First-principles data

Formula & Symmetry & System & experiment & Functional & Remark & Result \\
\hline
TiW3N4 & Imm2 & neutral N vacancy (next to 2 Ti and 4 W), 32-atom cell, from the pure elements & - & r2SCAN+SOC & doubtful: it includes the strain energy of another functional's geometry & energy of formation 2.20 eV \\
V$_4$Pd$_5$(001) surface & I4/mmm & 5.5 Å film & - & GGA-PBEsol & - & vacuum work function 4.59 eV \\
Ba$_2$PtSi & Amm2 & Al$_\text{Si}$ center, 1 in 8 & - & HSE12s & - & density of states N(E) averaged over approximately E$_F$ ± 0.4 eV 0.517 states/eV per atom \\
WSTe & P6$_3$mc & 2D form, 2 layers & - & PET-OMat-S+D3(BJ) (machine-learned potential) & - & cleaving energy 0.65 J/m2 \\
SrTa3O6 & R3m & neutral Ta vacancy, 50-atom cell & - & r²SCAN & - & avg. 1NN radial relaxation around the defect (+ outward, − inward) 0.266 angstrom; maximum host-atom displacement 0.490 angstrom \\
Na$_2$PdH$_4$ & I4/mmm & - & - & LAK & doubtful: it includes the strain energy of another functional's geometry & E$_{form}$ -0.34 eV/atom \\
MnCo$_3$Al$_2$ & P$\bar{3}$m1 & Zn$_\text{Al}$ center (site 3 of 3), 1 in 12 & - & GGA-PBEsol & - & density of states N(E) averaged over approximately E$_F$ ± 0.4 eV 0.668 states/eV per atom; spin polarization near the Fermi level 51.93 %; net spin magnetic moment per cell 23.99 Bohr magnetons; maximum site-projected spin moment 2.665 Bohr magnetons \\
AgTl2CrCl6 & C2/m & Cd substituting for Tl, 1 in 8 & - & HSE & - & calculated largest E$_g$ near the Fermi energy 1.611 eV; calculated ε(lowest unoccupied) − ε(highest occupied) 0.070 eV; net spin magnetic moment per cell 13 Bohr magnetons; maximum site-projected spin moment 3.300 Bohr magnetons \\
NaLiBe$_2$As$_2$(11$\bar{2}$0) surface & P$\bar{3}$m1 & 5.7 Å film & - & TPSS & - & ionization potential 4.61 eV \\
fcc Ag & - & In$_\text{Ag}$ center, 1 in 27 & - & r2SCAN+D3(BJ) & - & substitution energy -0.16 eV \\
LiNbO3-type MgTiO3 & R3c & - & - & GGA-PBEsol & - & G$_H$ 84.05 GPa; E$_{VRH}$ 216.6 GPa; C11 318.5 GPa; C12 128.3 GPa \\
BeTl2SiTe4 & I-42m & (100) surface, 12.5 Å film & - & r2SCAN+SOC & doubtful: it includes the strain energy of another functional's geometry & E$_{surf}$ 0.18 J/m2 \\
Ni$_3$PtCu$_{12}$ & Im$\bar{3}$m & - & - & r²SCAN & - & theoretical density 10.20 g/cc; mean nearest-neighbour (NN) spacing 2.499 angstrom; a-axis length 7.174 angstrom; average distance from Pt to its 12 nearest neighbors 2.579 angstrom; average distance from Ni to its 12 nearest neighbors 2.522 angstrom \\
α-Cr$_5$Al$_8$ & - & Si$_\text{Al}$ center (next to 9 Al and 3 Cr), 1 in 16 & - & GGA-PBEsol & - & density of states N(E) averaged over approximately E$_F$ ± 0.4 eV 0.863 states/eV per atom; net spin magnetic moment per cell 0.000 Bohr magnetons; maximum site-projected spin moment 0.000 Bohr magnetons \\
pyrochlore Ca$_2$Ta$_2$O$_7$ & - & Pd$_\text{Ca}$ center, 1 in 8 & - & PET-OMat-S (machine-learned potential) & - & substitution energy 6.86 eV \\
Sc3ZrSn2N2 & P3m1 & Nb substituting for Zr, 1 in 4 & - & MACE-MPA-0 (machine-learned potential) & - & substitution energy 0.85 eV \\
β-HgS & - & Ga$_\text{Hg}$ center, 1 in 27 & - & GGA-PBEsol & - & substitution energy -0.91 eV \\
InGa$_2$AlN$_2$P$_2$ & Pm & - & - & PET-OMAD-S (machine-learned potential) & - & E$_{form}$ -0.31 eV/atom \\
Al$_2$SiO$_5$ & Pnnm & - & band gap = 9.2 eV (andalusite, 300 K, normal-incidence specular reflectance) & rVV10 & - & calculated largest E$_g$ near the Fermi energy 4.711 eV; calculated ε(lowest unoccupied) − ε(highest occupied) 4.711 eV \\
Sr$_2$MgAg$_4$Ga$_3$ & P$\bar{4}$m2 & V$_\text{Ga}$ (q = 0) center (4-fold site), 30-atom cell & - & r2SCAN+D3(BJ)-ATM & - & density of states N(E) averaged over approximately E$_F$ ± 0.4 eV 0.474 states/eV per atom \\
MgPt$_6$Sn & P4/mmm & V$_\text{Mg}$ (q = 0) center, 32-atom cell & - & MS0 & - & density of states N(E) averaged over approximately E$_F$ ± 0.4 eV 0.628 states/eV per atom \\
Ba$_2$MnO$_4$ & I4/mmm & - & - & vdW-DF-cx & not the ground state & calculated band-gap energy 0.00 eV \\
CrIr$_3$ & P6$_3$/mmc & - & - & r²SCAN & - & E$_{form}$ -0.21 eV/atom \\
CaY$_2$Ag$_6$ & P6/mmm & V$_\text{Y}$ (q = 0) center, 27-atom cell, from the pure elements & - & OFR2 & doubtful: it includes the strain energy of another functional's geometry & energy of formation 2.51 eV \\